Task: estimate the PBEsol on HSE06 geometries result for a hydrogen interstitial neighboring carbon replacing oxygen in cubic indium oxide (charge 0, spin 1/2, about C1 symmetry, nucleus: In with 5 O at 2.14 to 2.26 Å and 1 C at 2.20 Å, 2.2 Å from the atom with the most spin) (remark: this charge is never the stable one; the isotropic part lacks core polarization).
Answer: ¹¹⁵In isotropic hyperfine constant -93.1 MHz and b(¹¹⁵In) (A∥ = a + 2b) 10.4 MHz